We ran detailed balance with unit sticking on rev-vdW-DF2 on cyclo[CH2CH2CH2CH2CH2] adsorbed on Al/Cu-terminated θ-CuAl2(101) (remark: this method missed its lab check on binding energies) and found that its log₁₀ of the desorption rate coefficient in s⁻¹ at 200 °C is 11.9, its log₁₀ of the desorption rate coefficient in s⁻¹ at 300 °C is 12.5 and its log₁₀ of the desorption rate coefficient in s⁻¹ at 400 °C is 12.8. When AlF3* on Al-terminated D0₂₃ (tI16) ZrAl3(110) is calculated with detailed balance with unit sticking on optB88-vdW//rev-vdW-DF2 (remark: the same calculation in rev-vdW-DF2 missed its lab check on binding energies), the log₁₀ of the desorption rate coefficient in s⁻¹ at 200 °C is -7.1, the log₁₀ of the desorption rate coefficient in s⁻¹ at 300 °C is -3.0 and the log₁₀ of the desorption rate coefficient in s⁻¹ at 400 °C is -0.1. When SiF3CH3 adsorbate on the Si-terminated (021) surface of ZrSi2 (axis setting c < a < b) is calculated with detailed balance with unit sticking on r2SCAN+rVV10//rev-vdW-DF2 (remark: the same calculation in rev-vdW-DF2 missed its lab check on binding energies), the log₁₀ of the desorption rate coefficient in s⁻¹ at 200 °C is 12.6, the log₁₀ of the desorption rate coefficient in s⁻¹ at 300 °C is 13.0 and the log₁₀ of the desorption rate coefficient in s⁻¹ at 400 °C is 13.2. When CH3CHO adsorbed on the Al-terminated NiAl(100) surface is calculated with detailed balance with unit sticking on r2SCAN+rVV10//rev-vdW-DF2 (remark: the same calculation in rev-vdW-DF2 missed its lab check on binding energies), the log₁₀ of the desorption rate coefficient in s⁻¹ at 200 °C is -9.8, the log₁₀ of the desorption rate coefficient in s⁻¹ at 300 °C is -4.9 and the log₁₀ of the desorption rate coefficient in s⁻¹ at 400 °C is -1.6. We ran detailed balance with unit sticking on rev-vdW-DF2 on CH3NCH2 adsorbed on the Al/Ru-terminated RuAl(110) surface (remark: this method missed its lab check on binding energies) and found that its log₁₀ of the desorption rate coefficient in s⁻¹ at 200 °C is -2.2, its log₁₀ of the desorption rate coefficient in s⁻¹ at 300 °C is 1.3 and its log₁₀ of the desorption rate coefficient in s⁻¹ at 400 °C is 3.8. We ran detailed balance with unit sticking on optB88-vdW//rev-vdW-DF2 on adsorbed SiHF3 on the silicon-terminated (210) surface of HfSi (indexed with b < c < a) (remark: the same calculation in rev-vdW-DF2 missed its lab check on binding energies; some starts fell apart, so it may be short-lived) and found that its log₁₀ of the desorption rate coefficient in s⁻¹ at 200 °C is 6.3, its log₁₀ of the desorption rate coefficient in s⁻¹ at 300 °C is 8.1 and its log₁₀ of the desorption rate coefficient in s⁻¹ at 400 °C is 9.3. When adsorbed CH3CHCH2 on Pt(111) is calculated with detailed balance with unit sticking on r2SCAN+rVV10//rev-vdW-DF2 (remark: the same calculation in rev-vdW-DF2 missed its lab check on binding energies), the log₁₀ of the desorption rate coefficient in s⁻¹ at 200 °C is -0.8, the log₁₀ of the desorption rate coefficient in s⁻¹ at 300 °C is 2.4 and the log₁₀ of the desorption rate coefficient in s⁻¹ at 400 °C is 4.6.